Calculated properties

DD-PBE0 on HSE06 geometries predicts that a substitutional manganese impurity at the lanthanum site (Mn<sub>La</sub>) in hexagonal La<sub>2</sub>O<sub>3</sub> (charge +2, spin 1, about C3v symmetry, nucleus: La with 7 O at 2.32 to 2.85 Å, 3.43 Å from the atom with the most spin, mean of 3 alike) (remark: hardly checked against measurements for such a metal; the isotropic part lacks core polarization) has a ¹³⁹La Fermi contact hyperfine coupling of 19.3 MHz and an anisotropic ¹³⁹La hyperfine coupling constant b (A∥ = a + 2b) of 2.52 MHz.